Task: estimate the r²SCAN result for the (101) surface plane of lithium calcium phosphide (LiCaP) (Pnma).
Answer: surface energy σ 0.97 J/m^2

Q: What does r2SCAN+U give for delafossite AgFeO₂(011̄2) surface (R3̄m)?
A: The surface energy σ is 0.76 J/m^2.

Q: What does r²SCAN give for RaMnPF(001) surface (P4/nmm) (treated as non-magnetic)?
A: The surface energy σ is 0.80 J/m^2.

Q: What does r²SCAN give for the (104) surface plane of calcium manganese germanide (CaMn₂Ge₂) (I4/mmm)?
A: The surface energy σ is 1.07 J/m^2.